- Hf$_2$ZrIr$_6$Pt$_3$ [No. 12]: SCAN+rVV10 near-Fermi-level density of states (DOS, window half-width ≈ 0.4 eV) 0.388 states/eV per atom, energy relative to the composition-weighted average of ZrIr$_2$Pt and HfIr$_2$Pt in their P4/mmm forms 0.872 meV/atom
- In$_4$P$_3$As [No. 156], uniaxially strained by +2.4% along [0001]: DFT-PBEsol average volume per atom 26.4 Å3/atom
- Ga$_2$SiSe [No. 122]: DFT-PBEsol elastic-constant Debye temperature T$_D$ 323.6 K
- ZnSnO$_3$ [No. 12]: rVV10 bulk elastic modulus 58 GPa
- MgSnS$_3$ [No. 62]: DFT-HSE06 theoretical E$_g$ 1.37 eV
- CuTl$_3$P$_2$Te$_2$ [No. 115], constrained to the CuIn$_3$P$_2$Te$_2$ lattice: DFT-PBEsol (remark: without LO-TO splitting) highest-frequency Γ mode without LO–TO splitting 294 cm⁻¹
- sinoite (Si$_2$N$_2$O), (010) in-plane biaxial strain of -1.5%: DFT-HSE06 theoretical minimum direct energy gap 6.913 eV
- LaPdGaAl [No. 160]: DFT-r2SCAN average volume per atom 21.8 Å3/atom